Simulation summary

Sr5Se4Te (001) surface (I4/m), 12.6 Å slab
functional: hybrid DFT (HSE06)
mean nearest-neighbour distance: 3.113 Å
geometric slab thickness excluding atomic radii: 10.12 Å
shortest interatomic distance: 3.078 Å

Sc3ZrPd2 (110) surface (P4/mmm), 9.3 Å slab
functional: DFT (r2SCAN)
mean nearest-neighbour distance: 2.794 Å
geometric slab thickness excluding atomic radii: 7.073 Å
shortest interatomic distance: 2.693 Å

HfRhPtIn, (100) thin film, thickness of about 8 Å, with substitution of the outermost In by Pb
functional: DFT (PBEsol)
mean nearest-neighbour distance: 2.754 Å
thickness d from the bottommost to the topmost atom: 7.250 Å
minimum distance d_min from a substitution site to any atom in the rest of the slab: 2.962 Å

Ba2SnGe (Amm2), (010) surface, 10.3 Å film
functional: DFT (r2SCAN)
mean nearest-neighbour distance: 3.059 Å
geometric slab thickness excluding atomic radii: 8.292 Å
shortest interatomic distance: 2.755 Å

Ta2NbC3 (10-10) surface (P-3m1), 8.2 Å slab
functional: DFT (r2SCAN)
mean nearest-neighbour distance: 2.083 Å
geometric slab thickness excluding atomic radii: 6.997 Å
shortest interatomic distance: 1.997 Å

CaRuCoAs2 (100) surface (I-4m2), 7.9 Å slab
functional: DFT (PBEsol)
mean nearest-neighbour distance: 2.447 Å
geometric slab thickness excluding atomic radii: 6.493 Å
shortest interatomic distance: 2.242 Å

MgPd2Sb (110) surface (Fm-3m), 11.4 Å slab
functional: DFT (r2SCAN)
mean nearest-neighbour distance: 2.734 Å
geometric slab thickness excluding atomic radii: 9.455 Å
shortest interatomic distance: 2.658 Å

MgTi2Ir2 (101) surface (P4/mbm), 10.9 Å slab
functional: DFT (r2SCAN)
mean nearest-neighbour distance: 2.574 Å
geometric slab thickness excluding atomic radii: 10.06 Å
shortest interatomic distance: 2.379 Å

Mg2PdAu6 (010) surface (C2/m), 3.9 Å slab
functional: DFT (r2SCAN)
mean nearest-neighbour distance: 2.686 Å
geometric slab thickness excluding atomic radii: 2.127 Å
shortest interatomic distance: 2.579 Å

Zr2CoNi (P21/m), (010) surface, 6.0 Å film
functional: DFT (r2SCAN)
mean nearest-neighbour distance: 2.540 Å
geometric slab thickness excluding atomic radii: 3.994 Å
shortest interatomic distance: 2.510 Å

NbW3Mo2 (010) surface (Imma), 9.5 Å slab
functional: DFT (r2SCAN)
mean nearest-neighbour distance: 2.596 Å
geometric slab thickness excluding atomic radii: 7.798 Å
shortest interatomic distance: 2.501 Å

BaRu2As2, (101) thin film, roughly 8 angstroms thick, using the ordered phase's crystallographic axes, outermost arsenic atoms replaced by antimony
functional: DFT (PBEsol)
mean nearest-neighbour distance: 2.610 Å
thickness d from the bottommost to the topmost atom: 7.227 Å
minimum distance d_min from a substitution site to any atom in the rest of the slab: 2.539 Å

Ta2NbCo9 (R-3m), (0001) surface, 6.2 Å film
functional: DFT (PBEsol)
mean nearest-neighbour distance: 2.499 Å
geometric slab thickness excluding atomic radii: 4.059 Å
shortest interatomic distance: 2.494 Å

Ti3In, (001) thin film, thickness ≈ 10 Å, indexed as {10-10} in the underlying hexagonal cell, Tl substituted for the outermost In
functional: DFT (PBEsol)
mean nearest-neighbour distance: 2.795 Å
thickness d from the bottommost to the topmost atom: 8.923 Å
minimum distance d_min from a substitution site to any atom in the rest of the slab: 2.830 Å

MnCo3Ga4 (P4/mmm), (110) surface, 3.9 Å film
functional: DFT (PBEsol)
mean nearest-neighbour distance: 2.469 Å
geometric slab thickness excluding atomic radii: 2.504 Å
shortest interatomic distance: 2.430 Å

CaYCu2Ge2 (11-20) surface (P-3m1), 6.3 Å slab
functional: DFT (r2SCAN)
mean nearest-neighbour distance: 2.561 Å
geometric slab thickness excluding atomic radii: 4.404 Å
shortest interatomic distance: 2.339 Å